## NbMoAg₂Al₄ (No. 115)
PET-OMat-S (machine-learned potential) results
remark: without LO-TO splitting
highest optical phonon frequency at Γ: 367 cm^-1

## TaVWRu (P4mm), -3% uniaxial strain along [110]
HSE06 hybrid DFT results
theoretical bandgap energy: 0.00 eV

## TiNiCo₅ (No. 123), in the TiNiPt₅ lattice
WC results
remark: doubtful
net magnetization: 1.15 Bohr magnetons per atom

## Sc2Zn2AsSbO2 (P4mm)
GGA-PBEsol results
density of states N(E) averaged over approximately EF ± 0.2 eV: 0.278 states/eV per atom

## Ba2HgO2Cl2 (C2/m)
DFT-LDA results
theoretical lowest direct band-gap energy E_dir: 3.815 eV

## MgAl2GeN4 (I-42m)
PET-OMat-S (machine-learned potential) results
single-crystal elastic constant C44: 151.5 GPa
Poisson's ratio (Voigt–Reuss–Hill average): 0.251
longitudinal wave speed cL in a polycrystal: 8.960 km s⁻¹
polycrystalline shear wave velocity: 5.165 km s⁻¹
Debye characteristic temperature from elastic data: 760.4 K

## Na2CuAs (Cmcm), +2% uniaxial strain along [001]
HSE06 hybrid DFT results
distance from As to its farthest first-shell neighbor: 2.338 Å
average transverse strain: -0.508 %

## Ag₂In (No. 63)
r2SCAN meta-GGA results
bulk resistivity at room temperature: 6.3 μΩ cm

## HfAg₃S₄ (No. 215)
HSE06 hybrid DFT results
heat of formation: -0.58 eV atom⁻¹

## Ta₂NbIr (No. 225)
HSE06 hybrid DFT results
density of states N(E) averaged over approximately EF ± 0.2 eV: 0.227 states/eV per atom
average Fermi velocity: 3.747 10⁵ m/s

## HfGaAl (No. 187)
r2SCAN meta-GGA results
density of states N(E) averaged over approximately EF ± 0.2 eV: 0.376 states/eV per atom
average Fermi velocity: 6.813 10⁵ m/s
intraband plasma frequency ωp (isotropic average): 5.329 eV
intraband plasma frequency ωp (E ∥ ab): 4.291 eV
c-axis Drude plasma frequency: 6.955 eV
directionally averaged resistivity–mean free path product: 12.58 10⁻¹⁶ Ω m²

## NbP2 (C2/m), +3.6% uniaxial strain along [010], other dimensions held
AM05 results
E(ε) − E(0): 15.93 meV atom⁻¹
uniaxial tensile stress (negative in compression): 9.112 GPa

## Sn₂Si₃Ge₃ (No. 6), under uniaxial strain of -1% in the [001] direction
r2SCAN meta-GGA results
E(ε) − E(0): 1.009 meV atom⁻¹
uniaxial tensile stress (negative in compression): -1.322 GPa

## BaPtSb2 (P2/m)
HSE06 hybrid DFT results
theoretical bandgap energy: 0.00 eV

## CaPtNiSi₂ (No. 119)
HSE06 hybrid DFT results
density of states N(E) averaged over approximately EF ± 0.2 eV: 0.412 states/eV per atom

## TaCu₂Al₃ (No. 99)
GGA-PBEsol results
atomic volume: 14.4 A^3/atom